First-principles data

bond scission in adsorbed CH$_{2}$C(C)C(C)CH$_{2}$ to give 2 CH$_{2}$CC* on the Al/Ru-terminated surface of RuAl(110) | harmonic transition-state theory on RPBE//rev-vdW-DF2 | log10 of the forward rate constant in s⁻¹ (200 °C) 4.2 | log10 of the forward rate constant in s⁻¹ (300 °C) 6.0 | log10 of the forward rate constant in s⁻¹ (400 °C) 7.2 | log10 of the backward rate constant in s⁻¹ (300 °C, per site at unit coverages) 8.2
a-In–Ga–Zn–O with cation ratio In:Ga:Zn = 10:1:1, O atom (neighbours In at 2.08 Å (which has 5 O), In at 2.09 Å (5 O), In at 2.19 Å (5 O), In at 2.39 Å (6 O)), quenched structure 5, no defects, broadening of 1 eV, energy axis shifted so the ZnO peak matches experiment | LAK with a full core hole on r2SCAN geometries (remark: not checked against measurements; a learned potential made the glass) | peak cross-section of the O K-edge absorption (1st of 3 peaks) 1.08 Mb | peak cross-section of the O K-edge absorption (2nd of 3 peaks) 0.77 Mb | peak cross-section of the O K-edge absorption (3rd of 3 peaks) 0.46 Mb
otherwise H-covered Si(110), band of the Si-Cl stretch of Cl bonded to Si (mixed with the motion of the slab's own bonds; one mode per cell) at the reacting site after the step SiCl4(g) → SiCl3* + Cl* (at two bonded surface atoms (bare Si and bare Si)), 1.3 nm² cell | rev-vdW-DF2 (remark: the product may have lower forms) | mean length of the stretching bonds 2.105 Å
aqueous-phase germanium–silicon bond oxidation of Ge(OH)$_{3}$-SiH$_{3}$ (a model cluster for SiGe) with H$_{2}$O$_{2}$ as the oxidant and F⁻ present, microsolvated with 3 more H2O, 1 mol/L etchant, pre-formed etchant complex, alternative route, oxidation in several steps | r2SCAN-D4/SMD//B3LYP-D4 (remark: this method missed its lab check; ωB97M-V's barriers for Ge and SiGe are far above those from measured etch rates) | Gibbs energy barrier at 25 °C (largest rise from the reactants or any minimum reached first) 51.8 kJ/mol
gaseous MeCpH, name: 1-methylcyclopentadiene | G0W0@ωB97X-D3(BJ)//ωB97X-D3(BJ) | binding energy of occupied level 7 (counted from the highest, with levels of like energy grouped) 14.1 eV | binding energy of occupied level 8 (counted from the highest, with levels of like energy grouped) 14.6 eV | binding energy of occupied level 9 (counted from the highest, with levels of like energy grouped) 15.2 eV | binding energy of occupied level 10 (counted from the highest, with levels of like energy grouped) 16.4 eV | binding energy of occupied level 11 (counted from the highest, with levels of like energy grouped) 17.5 eV | binding energy of occupied level 12 (counted from the highest, with levels of like energy grouped) 18.1 eV
gallium vacancy near the interface of HfO$_{2}$ with the (110) surface of GaAs, 3.3 Å into the GaAs from interface 2, the lower (110) face of GaAs against HfO2, at a site bonded to 4 As, Fermi level at the VBM of GaAs, against α-Ga | DFT (r2SCAN) (remark: one site in one model; the defect moves or rebonds away from this site; not checked against measurements) | formation energy (charge +1) 3.09 eV
a Si vacancy near the interface of HfSiO4 on Si(001), 3.1 Å into the Si from interface 1, the upper (001) face of Si against HfSiO4, at a site bonded to 4 Si, Fermi level at the VBM of Si, against Si | HISS (remark: one site in one model; includes a wider rearrangement of the stack; the defect moves or rebonds away from this site; not checked against measurements) | formation energy (charge 0) 2.61 eV | formation energy (charge -1) 4.31 eV
protolytic elimination of CH$_{4}$ from In(CH$_{3}$)$_{2}$F + HF to form In(CH$_{3}$)F$_{2}$ in the gas phase | transition-state theory with Eckart tunneling on ωB97M-V//ωB97X-D3(BJ) (remark: this method missed its lab check on rates) | log10 of the reaction probability per collision (100 °C, high-pressure limit) -7.8 | log10 of the reaction probability per collision (200 °C, high-pressure limit) -7.0 | log10 of the reaction probability per collision (300 °C, high-pressure limit) -6.4 | log10 of the reaction probability per collision (400 °C, high-pressure limit) -6.0
hydroxylated monoclinic HfO2(-111), with 2.3 terminal OH and 2.3 bridging OH per nm², C atom (bonded to 2 C and 2 Co) of intact adsorbed dicobalt hexacarbonyl tert-butylacetylene, coverage 0.76 per nm² | r2SCAN ΔSCF on r2SCAN+rVV10 geometries (remark: its lab check passed, but had no case like this; less sure, as electrons probably drifted into a level that the hole pulls down) | core-level C 1s binding energy (from the vacuum level of the adsorbate-free surface, calibrated to one measured line) 290.17 eV
vanadium aluminum carbide (V$_{2}$AlC) [P6$_{3}$/mmc, no. 194], Zr substituting for vanadium | DFT (r2SCAN) (remark: not checked against measurements) | solution energy (against bulk Zr and bulk V) 0.60 eV
c-indium oxide, Mo-Si pair (Mo$_{In}$–Si$_{In}$), charge +2, spin 1, on the In site with 6 O at a mean 2.19 Å and the In site with 6 O at a mean 2.19 Å, about C1 symmetry, nucleus: In with 6 O at 2.11 to 2.35 Å, 3.42 Å from the atom with the most spin | r2SCAN on HSE06 geometries (remark: the isotropic part lacks core polarization) | isotropic ¹¹⁵In hyperfine coupling a 101 MHz | axial ¹¹⁵In hyperfine coupling b (A∥ = a + 2b) 1.67 MHz
alpha-SnO [P4/nmm], vacancy of O, net spin 0 μB at charge +2 and 1 μB at charge +1 | DD-r2SCAN (remark: one charge is never the lowest (negative U); from an extrapolated curve; such values missed their lab check) | relaxation energy (charge +1, from the geometry of charge +2) 0.69 eV | Huang Rhys factor (charge +1, from the geometry of charge +2) 35
dimolybdenum carbide (Mo$_{2}$C) [Pbcn, no. 60], Pt interstitial defect | PBEsol on r2SCAN geometries (remark: not checked against measurements; a lower, disordered structure isn't counted) | solution energy (against bulk Pt) 5.57 eV
bare Mo(110), C atom (in C2H6N; bonded to 3 H and N; one of 2 alike) of reacted W(NtBu)2(NMe2)2 (split into C10H24N3W (on Mo) and C2H6N (on Mo)), coverage 0.65 per nm² | r2SCAN on r2SCAN+rVV10 geometries (remark: other products may be lower) | Bader charge of C (ground state) 0.38 e | Bader charge of C (with the core hole, counting its charge) -0.77 e | adsorbate's gain of Bader electrons with the core hole (which overstates the charge transfer) 0.58 | range of the initial-state C 1s shifts over the like atoms (highest less lowest) 0.06 eV
a-In–Ga–Zn–O with cation ratio In:Ga:Zn = 1:2:1, undefected | HSE06 on r2SCAN geometries (remark: such values missed their lab check; a learned potential made the glass) | mean size of the quadrupole coupling C_Q of ⁶⁷Zn (highest of 8 quenched samples) 27.0 MHz | scatter (1σ) of the mean size of the quadrupole coupling C_Q of ⁶⁷Zn (over 8 quenched samples) 2.7 MHz | mean size of the quadrupole coupling C_Q of ⁷¹Ga (mean over 8 quenched samples) 16.9 MHz | mean size of the quadrupole coupling C_Q of ⁷¹Ga (lowest of 8 quenched samples) 14.9 MHz | mean size of the quadrupole coupling C_Q of ⁷¹Ga (highest of 8 quenched samples) 18.3 MHz | scatter (1σ) of the mean size of the quadrupole coupling C_Q of ⁷¹Ga (over 8 quenched samples) 1.2 MHz
GeS$_{2}$ glass, reaction Ge-S + H2 → Ge-H + H-S of one molecule with one Ge-S bond, transition structure for scission of a representative 2.26 Å bond in a 83° Ge–S–Ge bridge, target Ge bound to 4 S, departing S to 2 Ge | r2SCAN+rVV10 (remark: a learned potential made the glass) | imaginary wavenumber with the rest of the glass held still 600 cm-1 | distance from the attacked Ge to the leaving S 3.31 Å | distance from the attacked Ge to the molecule's attacking H 2.03 Å | distance from the molecule's attacking H to the transferred H 0.81 Å | distance from the leaving S to the transferred H 2.10 Å